Calculated properties

Task: estimate the r2SCAN result for Ta$_{2}$CrRu$_{5}$B$_{2}$ [P4/mbm].
Answer: Ta-site V$_{zz}$ 11.0 ×10²¹ V/m², asymmetry parameter of the electric field gradient at Ta 0.81, magnitude of e²qQ/h at the Ta site 840 MHz, highest ν$_{NQR}$(Ta) 167 MHz, Cr-site V$_{zz}$ 1.69 ×10²¹ V/m² and asymmetry parameter of the electric field gradient at Cr 0.00